First-principles data

Within rev-vdW-DF2, the elementary step TaBr2* + * → TaBr* + Br* on Al3Ta(110) with Al termination (remark: this method missed its lab check) is found to have a transition-state energy relative to the adsorbed reactant of 0.65 eV. Bis(cyclopentadienyl)dihydridomolybdenum adsorbed on a full inhibitor layer of acetic acid (bound by AcOH + OH* → C2H3O2* + H2O; 5.4 per nm²), less one molecule per cell, on amorphous Al2O3 film surface with an areal OH density of 7.2/nm² (1.11 nm² cell, gas at 10 Pa) was studied in transition-state theory on r²SCAN+rVV10 (remark: not checked against measurements; one patch of a glass that a learned potential made; the reference layer relaxed to a lower form; the slab has a lower form; with estimated vibrations), where its log10(equilibrium coverage) of the molecularly adsorbed species at 250 °C, as a fraction of sites and with reactions neglected equals -6.3. the wet chemical oxidation of the Si-Ge bond in SiGe (cluster model Si(GeH3)(OH)2-GeH3) by aqueous HOCl (3 further explicit waters, etchant at 1 mol/L, multistep oxidation) was studied in LC-ωPBE-D3(BJ)/SMD//B3LYP-D4 (remark: this method missed its lab check; ωB97M-V's barriers for Ge and SiGe are far above those from measured etch rates), where its ΔG‡ at 25 °C (maximum rise in G from the reactants or any prior minimum) equals 101.4 kJ/mol and its log10 of the reaction rate per bond in 1/s from the Eyring equation at 25 °C with 1 M etchant equals -5.0. Within r2SCAN meta-GGA, InP (F-43m, #216) (in biaxial tension in (100), equal strains in the plane, free along its normal) is found to have a biaxial elastic modulus M at small strain of 93.0 GPa. polar orthorhombic ZrO2 (space group 29) with cation-site Co at 3.12% and compensating O vacancies on 1.56% of the O sublattice (stress-free, one quasi-random Zr31CoO63 cell, uniform polarization reversal with oxygen crossing the cation planes, through Pbcm) was studied in HSE06 on r²SCAN+rVV10 geometries (remark: not checked against measurements), where its barrier height for polarization switching equals 155.6 meV per formula unit. the F-43m SiGe host with bismuth incorporated at 0.926% of the germanium lattice positions (2.2×10²⁰ cm⁻³) (ordered alloy, periodic array of neutral dopants, at the undoped r2SCAN lattice) was studied in r2SCAN meta-GGA (remark: the same calculation in HSE06 missed its lab check), where its relative change in optical effective mass due to spin-orbit coupling for the undoped host with rigid bands at the same electron density equals -1 %. the aqueous half-reaction [SnF(OH)4(H2O)]⁻ + 2 H⁺ + 2 e⁻ ⇌ [SnF(OH)2]⁻ + 3 H2O was studied in ωB97M-V/SMD//B3LYP-D4 with 12 explicit outer waters plus a DLPNO-CCSD(T) correction found without them (remark: the method's mean absolute error on like measurements is 0.09 V), where its E°_red (vs. SHE) equals -0.02 V. Within r2SCAN meta-GGA, Ta on Si's site in β-Si3N4 (P63/m) (net spin 0 μB at charge -1 and 1 μB at charge -2) (remark: the spin is unsure; such values missed their lab check) is found to have a relaxation energy in charge state -1, from the equilibrium geometry of charge state -2 of 0.75 eV, a S (q = -1, from the q = -2 geometry) of 18, an effective phonon energy ħΩ in charge state -1, along the -1/-2 configuration coordinate of 34 meV, a relaxation energy in charge state -2, from the equilibrium geometry of charge state -1 of 0.72 eV, a S (q = -2, from the q = -1 geometry) of 16 and an effective phonon energy ħΩ in charge state -2, along the -1/-2 configuration coordinate of 34 meV. An O atom (neighbours Zn at 1.86 Å (which has 4 O), Zn at 1.89 Å (3 O), Zn at 1.90 Å (4 O); 2.72 Å from the defect) at an O vacancy holding one H (charge 0; as H on metal; the missing O was bonded to 4 Zn; nearest metals Zn at 2.0 Å, Zn at 2.0 Å, Zn at 2.0 Å, Zn at 2.2 Å and Zn at 3.2 Å) in In-Ga-Zn oxide (amorphous, 1:3:6 metal atomic ratio) was studied in HSE06 on r²SCAN geometries (remark: not checked against measurements; a learned potential made the glass; it may ionize in a larger cell; this form is never the stable one in HSE06), where its oxygen-17 isotropic hyperfine coupling (HFC) equals -35.6 MHz, its ¹⁷O hyperfine principal value (smallest in magnitude) equals -26.5 MHz, its intermediate-magnitude principal value of the ¹⁷O hyperfine tensor equals -27.0 MHz and its ¹⁷O hyperfine tensor eigenvalue of greatest magnitude equals -53.2 MHz. the gas-phase dissociative ionization e⁻ + CrO2Me2 → CrO2Me⁺ (rearranged) + CH3 + 2 e⁻ was studied in CCSD(T)//ωB97X-D3(BJ) (remark: not checked against measurements; some of this molecule's thresholds have a large triples correction; spin-contaminated), where its minimum energy thermochemically required for the reaction at 0 K equals 10.70 eV. Within ωB97M-V//ωB97X-D3(BJ), gaseous GaH2(NMe2) (name: (dimethylamido)dihydridogallium) is found to have a N 2p weight in the hole orbital created by vertical ionization of 69 %, a H 1s weight in the hole orbital created by vertical ionization of 18 %, a Ga 4p weight in the hole orbital created by vertical ionization of 8 % and an RMS radius of the orbital vacated by vertical ionization of 1.5 Å. the reaction H2O2* → OOH* + H* on Cu(111) was studied in harmonic transition-state theory on RPBE//rev-vdW-DF2 (remark: a lower path, on which other bonds change too, may exist), where its log10(k_f/s⁻¹) at 200 °C equals 2.1, its log10(k_f/s⁻¹) at 300 °C equals 3.8, its log10(k_f/s⁻¹) at 400 °C equals 5.0, its log10 k_b (s⁻¹ per site, unit coverages) at 300 °C equals 6.4 and its log10 of the fraction of gas-phase collisions with the surface that lead to reaction at 300 °C equals -12.2. Tetrakis(dimethylamido)hafnium adsorbed on a full inhibitor layer of trimethoxy(phenyl)silane (bound by SiPh(OMe)3 + H* → SiC8H11O2* + CH4O; 2.5 per nm²), less one molecule per cell, on amorphous HfO2 with 6.7 OH per nm² (1.19 nm² cell, gas at 10 Pa) was studied in transition-state theory on ωB97M-V//r²SCAN+rVV10 (remark: not checked against measurements; one patch of a glass that a learned potential made; the reference layer relaxed to a lower form; with estimated vibrations), where its log10(equilibrium coverage) of the molecularly adsorbed species at 250 °C, as a fraction of sites and with reactions neglected equals -5.4. An O atom (bonded to 2 Ga and 2 Zn; to 1 Ga and 2 Zn without the defect; 3.93 Å from the defect) at interstitial H (charge -1; as H on metal; nearest metals Zn at 1.7 Å, Zn at 1.8 Å, Zn at 1.9 Å, Ga at 3.1 Å and Ga at 3.5 Å) in a-GaZnO (Ga:Zn = 2:1) was studied in r2SCAN meta-GGA (remark: not checked against measurements; a learned potential made the glass; usually not the lowest form at this charge; includes a lasting rearrangement of the glass; without the cell's charged background, about 0.2 eV higher per unit of positive charge; with the core hole its sign may differ), where its O 1s BE shift (initial state only) vs. mean O BE of the defect-free film equals -0.01 eV and its initial-state oxygen 1s core-electron binding energy minus that of the same atom without the defect equals 0.49 eV. a cluster of 2 Fe atoms on a WSe2 monolayer (unreacted with the surface) was studied in r²SCAN+rVV10 (remark: this method missed its lab check; rests on an intact structure that is metastable against reacting with the surface; the flat form isn't level), where its energy of the heaped or upright form less the flat-lying form equals -0.06 eV. the cleavage of adsorbed SiHBr2 into adsorbed SiHBr and one Br adatom on the Si-terminated (021) face of TiSi2 in the C49 structure (lattice constants ordered a < c < b) was studied in rev-vdW-DF2 (remark: not checked against measurements), where its reaction energy E_rxn, non-interacting separate adsorbates equals -0.58 eV. Within a collision-limit estimate on ωB97M(2)//PBE0-D3(BJ), the gas-phase reaction SeH(vinyl) → SeH + vinyl (remark: not checked against measurements) is found to have a log10 of an upper bound on the high-pressure rate constant in s⁻¹ at 200 °C of -16.5, a log10 of an upper bound on the high-pressure rate constant in s⁻¹ at 300 °C of -10.5 and a log10 of an upper bound on the high-pressure rate constant in s⁻¹ at 400 °C of -6.3. Within rev-vdW-DF2 with spin-orbit coupling, a stack of 4 MoS2 monolayers arranged as AbA CaC AcA CaC (sites lettered from the bottom, anions in capitals) (remark: not checked against measurements) is found to have an atom-averaged electrostatic potential of layer 2 minus that of layer 1 (counting from the bottom) of 69.8 mV, an atom-averaged electrostatic potential of layer 3 minus that of layer 2 (counting from the bottom) of -0.3 mV and an atom-averaged electrostatic potential of layer 4 minus that of layer 3 (counting from the bottom) of -8.7 mV. Within r²SCAN ΔSCF on r²SCAN+rVV10 geometries, a surface Si atom (bonded to 3 Si, and to Si of the adsorbate; level with the adsorbate-free surface's top heavy atom) beside the adsorbed product of the step Si-H* + Si2Cl6 → Si-Si(SiCl3)Cl2* + HCl (SiCl3 = trichlorosilyl) on Si(100)-(2×1), with one H on each dimer atom (coverage 0.85 per nm²) (remark: its lab check passed, but had no case like this; the product may have lower forms) is found to have a BE(Si 2p3/2) relative to E_vac of the surface prior to adsorption (single-line experimental calibration) of 104.06 eV, a Si 2p3/2 CLS relative to the substrate component of 0.21 eV, an initial-state contribution to the substrate-referenced silicon 2p3/2 binding-energy shift of 0.13 eV and a final-state contribution to the Si 2p3/2 core-level shift relative to the substrate peak of 0.08 eV. Within ωB97M-V//ωB97X-D3(BJ), the gas-phase DEA pathway of Co(CO)4 with Co(CO)3⁻ as the ionic fragment and CO as the neutral fragment (remark: not checked against measurements; the double hybrid and the other functionals disagree) is found to have a minimum energy thermochemically required for the reaction at 0 K of -0.20 eV. Pd3Bi (Pmma, #51) (r2SCAN structure, axes c < b < a) was studied in r2SCAN meta-GGA, where its ballistic-limit conductance per cross-sectional area, current crossing the (001) plane equals 0.466 ×10¹⁵ S/m², its ballistic-limit conductance per cross-sectional area, current crossing the (100) plane equals 0.357 ×10¹⁵ S/m², its ballistic-limit conductance per cross-sectional area, current crossing the (010) plane equals 0.332 ×10¹⁵ S/m², its ballistic-limit conductance per cross-sectional area, current crossing the (110) plane equals 0.342 ×10¹⁵ S/m², its ballistic-limit conductance per cross-sectional area, current crossing the (101) plane equals 0.458 ×10¹⁵ S/m² and its ballistic-limit conductance per cross-sectional area, current crossing the (011) plane equals 0.407 ×10¹⁵ S/m². An O atom (neighbours Ga at 1.95 Å (which has 5 O), Zn at 2.09 Å (5 O), In at 2.11 Å (5 O), In at 2.15 Å (6 O)) in In-Ga-Zn oxide (amorphous, 2:2:1 metal atomic ratio) (defect-free, quenched sample 6) was studied in r2SCAN meta-GGA (remark: not checked against measurements; a learned potential made the glass), where its O 1s BE shift (initial state only) vs. mean O BE of the defect-free film equals -0.11 eV. isolated Hf adatom on an unsupported 1T-SnS2 monolayer was studied in rev-vdW-DF2 (remark: depends on the cell's size; a carrier spreads over the cell; the same atoms are lower as another defect; not checked against measurements), where its binding energy of the free neutral atom to the sheet (positive if bound) equals 7.18 eV. Within transition-state theory on optB88-vdW//r²SCAN+rVV10, the reaction ZnEt2 → ZnEt* + Et* (ZnEt2 = diethylzinc) on clean (100)-oriented TiN surface (1.16 nm² cell, gas at 10 Pa) (remark: r2SCAN+rVV10 missed its lab check on sticking probabilities; the product can fall back, so it assumes a further step that takes 1 s; with estimated vibrations) is found to have a lg(r_net / s⁻¹) per site, competing pathways excluded, T = 150 °C of -8.1, a lg(r_net / s⁻¹) per site, competing pathways excluded, T = 250 °C of -9.1, a lg(r_net / s⁻¹) per site, competing pathways excluded, T = 350 °C of -9.8 and a lg(r_net / s⁻¹) per site, competing pathways excluded, T = 450 °C of -10.3. Cl2 on α-cristobalite SiO2(101) with 4.9 single silanols per nm² (coverage 0.61 per nm², intact) was studied in ωB97M-V//r²SCAN+rVV10 (remark: the same calculation in r2SCAN+rVV10 missed its lab check), where its adsorption energy E_ads (negative = exothermic) equals -0.29 eV. A Zn atom (bonded to 4 O at 1.92 to 2.02 Å) in In-Ga-Zn oxide (amorphous, 2:1:2 metal atomic ratio) (defect-free, quenched sample 1) was studied in LAK on r²SCAN geometries (remark: such values missed their lab check; a learned potential made the glass), where its electric quadrupole interaction constant C_Q(⁶⁷Zn) equals 22.3 MHz. RuCp2 adsorbed on Al-terminated RuAl(100) precovered with 22.3 Ru per nm² (1.61 nm² cell) was studied in r²SCAN+rVV10//rev-vdW-DF2 (remark: the same calculation in rev-vdW-DF2 missed its lab check on clean surfaces; may include the slab's own magnetism; it may split as it lands; the search may have missed a lower arrangement of the layer), where its E_ads (negative if bound) equals -5.87 eV. A Ga atom (neighbours O at 1.78, 1.81 and 1.89 Å; H at 1.66 Å; nearest metal Zn at 2.82 Å; 1.66 Å from the defect) at an O vacancy holding two H (charge 0; as two H on metals; the missing O was bonded to 2 Ga and 1 Zn; nearest metals Ga at 1.7 Å, Zn at 1.9 Å, Ga at 2.9 Å, Zn at 3.4 Å and Zn at 3.6 Å) in amorphous Ga-Zn oxide (Ga:Zn = 1:5) was studied in HSE06 ΔSCF on r²SCAN geometries (remark: not checked against measurements; a learned potential made the glass; includes a lasting rearrangement of the glass), where its Ga 2p core-level shift (CLS) from the mean Ga binding energy in the pristine film equals -0.10 eV. cubic perovskite SrNbO3 (Pm-3m, #221) (r2SCAN structure) was studied in r²SCAN + Boltzmann transport with a constant mean free path (remark: not checked against measurements), where its orbital contribution to the transverse MR ratio (3-axis avg., B·λ = 100 T·nm) equals 0.40 %, its orbital contribution to the transverse MR ratio (3-axis avg., B·λ = 1000 T·nm) equals 13 %, its orbital Δρ/ρ (B ∥ I, three-axis average, Bℓ = 100 T nm) equals 0.16 % and its orbital Δρ/ρ (B ∥ I, three-axis average, Bℓ = 1000 T nm) equals 2.1 %. Within r2SCAN meta-GGA, an O atom (bonded to 2 In and 1 Zn; 3.57 Å from the defect) at interstitial H (charge -1; as a hydroxyl; nearest metals Ga at 2.4 Å, In at 2.6 Å, In at 2.7 Å, Ga at 2.7 Å and Ga at 2.9 Å) in amorphous InGaZnO4 with a low mass density of 5.53 g cm⁻³ (remark: such values missed their lab check; a learned potential made the glass; metals trap two of the electrons, and in HSE06 such forms are almost never as stable as charge +1) is found to have an electric quadrupole coupling constant C_Q of the O-17 nucleus of 2.91 MHz and an asymmetry parameter of the nuclear quadrupole interaction of 0.64. Within r²SCAN+rVV10, the system of one Se atom and an unsupported 1H-WS2 monolayer with one vacant S site in its upper face (at the transition state for passing through) (remark: bonds of the sheet break open; the guest pulls one of the sheet's atoms from its place) is found to have a theoretical Γ-point energy gap E_g in a supercell with 80 sheet atoms of 0.47 eV. cyclo[C(C(C)(CH2))CCHC(CH2)CHCH](ads) on Ru(10-15) was studied in rev-vdW-DF2, where its Bader net charge Q_ads equals -1.47 e, its ΔWF on adsorption, 1.69 nm² per adsorbate equals -0.44 eV and its highest-frequency harmonic mode of the adsorbate equals 3068 cm-1.